compound & symmetry & functional & excess of the least direct gap over the band gap by DD-r2SCANH [eV] \\
\hline
tetragonal YOI & P4/nmm, #129 & DD-r²SCANH with spin-orbit coupling & 0.25 \\